First-principles data

- Zr4MnCu(321) (I422): DFT-r2SCAN γ_surf 1.76 J/m^2
- La2Rh2Cd(001) (P4/mbm): DFT (LDA) γ_surf 1.06 J/m^2
- α-Na2MoO4(100): DFT-r2SCAN γ_surf 0.52 J/m^2
- ZrTaSi(001) (I4/mmm): DFT-r2SCAN γ_surf 1.87 J/m^2
- Zr4CuP(101) (P4/mcc): DFT-r2SCAN γ_surf 1.78 J/m^2
- Cs2P3(011) (Fmmm): r2SCAN+rVV10 γ_surf 0.30 J/m^2
- NiIrGe2(101) (P21/m), spin polarisation off: DFT-r2SCAN γ_surf 1.57 J/m^2
- Gd3Ni6Si2(110) (Im-3m): DFT-r2SCAN γ_surf 1.54 J/m^2
- Ga2Si2O7(100) (P21/c): DFT-r2SCAN γ_surf 0.76 J/m^2
- La8CrV7O32(111) (P1): DFT-r2SCAN γ_surf 0.55 J/m^2
- CaPd5Ge2(101) (I4/mmm): DFT-r2SCAN γ_surf 0.87 J/m^2
- β-NaFeO2-type ZnGeN2(120): DFT-r2SCAN γ_surf 1.85 J/m^2
- P4S4(10-2) (P21/c): r2SCAN+rVV10 γ_surf 0.16 J/m^2
- SrSm2Se4(100) (I-42d): r2SCAN+rVV10 (remark: may be polar) γ_surf 1.02 J/m^2
- FeSi (Pm-3m), (211) surface, no spin: DFT-r2SCAN γ_surf 2.32 J/m^2
- full-Heusler Co2HfGa(110): DFT-r2SCAN γ_surf 2.17 J/m^2